Calculated properties

| Compound | System | Functional | Remark | Result |
|---|---|---|---|---|
| [GaCl2(H2O)4]⁺ dissolved in water | octahedral, spin multiplicity 1 | B3LYP-D4/C-PCM with no outer waters | - | Ga–Cl bond length 2.271 angstrom; gallium–water bond length 2.074 angstrom |
| the gas-phase dissociation acnac⁺ (rearranged) → CH3C(O)CHC(CH3)NCH2 + H⁺ | parent molecule: the neutral radical of the 4-methylamino-3-penten-2-onato ligand | ωB97M-V//ωB97X-D3(BJ) | not checked against measurements | dissociation energy (T = 0 K) 9.38 eV |
| Ni(111) with adsorbed CH3CH2CHC | - | rev-vdW-DF2 | - | net Bader charge of the adsorbate -0.38 e; adsorption-induced work function change at a coverage of one adsorbate per 0.85 nm² -0.67 eV; highest harmonic wavenumber of the adsorbate 3014 cm⁻¹ |
| gas-phase DEA reaction SiHClBr + e⁻ → SiHBr⁻ + Cl | - | B2GP-PLYP-D3(BJ)//ωB97X-D3(BJ) | not checked against measurements | thermochemical threshold at 0 K 2.08 eV |
| Ca and Nb co-doped wurtzite GaN (33.3% and 16.7% of cation sites, respectively) | fully relaxed, single Ga24Ca16Nb8N48 SQS | r2SCAN meta-GGA | not checked against measurements | static dielectric tensor component ε_11 = ε_22 at constant strain (3 ∥ c) 13.55; static dielectric tensor component ε_33 at fixed strain 17.36 |
| BPSG oxide with atomic ratios B/Si = 3/14 and P/Si = 2/14 (simulation cell Si28B6P4O75) | one CO2 molecule | transition-state theory on r2SCAN+rVV10 | not checked against measurements; the glass is a bond-switching model; uncertain by an order of magnitude or more; a real film may be far more permeable | log10 permeability in mol/(m s Pa) at 200 °C (dilute-gas limit, median of 5 cells) -24.5; log10 permeability in mol/(m s Pa) at 400 °C (dilute-gas limit, median of 5 cells) -21.9; log10 permeability in mol/(m s Pa) at 900 °C (dilute-gas limit, median of 5 cells) -19.1 |
| aqueous half-reaction [MoOCl2(OH)(H2O)2] + H⁺ + e⁻ ⇌ [MoOCl2(H2O)3] | - | PBE0-D3(BJ)/SMD//B3LYP-D4 with 12 explicit outer waters | the method's mean absolute error on like measurements is 0.19 V | E° vs SHE -0.07 V |
| F2 on an isolated monolayer of MoS2 | 0.72 intact molecules per nm² | RPBE-D3//r2SCAN+rVV10 | not checked against measurements; at best metastable, as a reacted form is lower in r2SCAN+rVV10 | electronic adsorption energy ΔE_ads, exothermic negative -0.07 eV |
| an isolated pair of neutral Cs and Ir atoms | lowest electronic state found, classical scattering by the repulsive part of the potential, by centre-of-mass energy | scalar-relativistic MP2 | not checked against measurements | cross section for momentum transfer at an energy of 100 eV 5.67 Å²; cross section for momentum transfer at an energy of 300 eV 3.84 Å² |
| β-Si3N4(0001) with 6.0 NH2 and 6.0 NH per nm² | band of the bend of NH bonded to two Si (mixed with the wag of NH2 bonded to Si; the lower in wavenumber of 2 such; 9 modes per cell), 1.5 nm² cell | DFT (PBEsol) | not checked against measurements; rough, from few k-points | I_IR per cell (in-plane, x + y) 1100 km/mol |
| silicon (100) surface, initially bare with p(2×2) buckled dimers, with 8.5 × 10¹⁴ Cl atoms/cm² adsorbed | reaction 1/2 Cl2(g) → Cl(surface), cell area 1.18 nm² | HSE06//r2SCAN+rVV10 | r2SCAN+rVV10 missed its lab check on metals; a rebuilt layer, which a real surface needn't reach | cumulative average reaction energy up to this coverage, starting from zero -2.26 eV; mean energy of reaction for raising the coverage from 6.8 per nm² to this value -0.61 eV |
| bare Ru(0001) slab | isopropoxodimethylaluminium adsorbed on a full inhibitor layer of (dimethylamino)trimethylsilane (bound by SiMe3(NMe2) → SiC5H14N* + ½ H2; 1.9 per nm²), 1.57 nm² supercell, gas pressure 10 Pa | transition-state theory on rev-vdW-DF2//r2SCAN+rVV10 | not checked against measurements; the inhibitors move aside, over an unknown barrier; with estimated vibrations | lg θ_eq for molecular adsorption at 250 °C, with no reactions considered -7.3 |
| α-Sb2Te3 | interstitial B (B_i), each chemical potential set to the energy per atom of the pure element | rev-vdW-DF2 with HSE06 band edges | an unsure finite-size correction; a lower state may be missing; not checked against measurements | defect formation energy E^f for a mid-gap Fermi level 2.30 eV; defect charge state q (E_F at midgap) 1 e |
| the gas-phase dissociation NH2Br → NHBr + H | - | r2SCAN-D4//ωB97X-D3(BJ) | not checked against measurements | bond strength (BDE, 0 K) 3.72 eV |
| a single Au adatom on W(110) | - | transition-state theory on RPBE with r2SCAN+rVV10's prefactor | the same calculation in r2SCAN+rVV10 missed its lab check on barriers | rate constant k_hop(25 °C) per path, easiest direction 6e+08 s⁻¹; rate constant k_hop(100 °C) per path, easiest direction 2.6e+09 s⁻¹; rate constant k_hop(250 °C) per path, easiest direction 1.4e+10 s⁻¹; rate constant k_hop(400 °C) per path, easiest direction 3.5e+10 s⁻¹ |
| otherwise bare GaN(10-10) | reaction SiH3* + H* → SiH2* + H2(g) (elimination from an adsorbed fragment; the group's H leaves with the other site's H) at two bonded surface atoms (Ga-H and N-SiH3), surface supercell of 1.32 nm² | transition-state theory on RPBE//r2SCAN+rVV10 | not checked against measurements; the products lie above the transition state | log10 of k in 1/s for the activated step at a temperature of 700 °C 3.6; log10 of k in 1/s for the activated step at a temperature of 900 °C 5.3; log10 of k in 1/s for the activated step at a temperature of 1100 °C 6.5 |